Calculated properties

Q: What does HSE06 hybrid DFT give for triclinic KScGe$_{2}$Cl$_{8}$ in #2?
A: The calculated least direct gap is 4.37 eV and the calculated band gap with spin-orbit coupling is 4.20 eV.

Q: What does HSE06 hybrid DFT give for monoclinic ordered MnI$_{1.5}$Cl$_{0.5}$ in #12?
A: The calculated least direct gap is 3.44 eV and the calculated band gap with spin-orbit coupling is 3.34 eV.

Task: estimate the HSE06 hybrid DFT result for monoclinic Cs$_{2}$K$_{2}$RuO$_{4}$ in #12.
Answer: calculated least direct gap 2.06 eV

Task: estimate the HSE06 hybrid DFT result for triclinic C$_{8}$H$_{8}$HoNO$_{9}$ in #2 (remark: 4f levels left out).
Answer: calculated least direct gap 3.85 eV